First-principles data

Si2GeN4 (Imma)
functional: DFT-PBEsol
remark: doubtful: it includes the strain energy of another functional's geometry
ΔH_mix relative to Ge3N4 (Fd-3m) and Si3N4 (Fd-3m): 66.00 meV atom⁻¹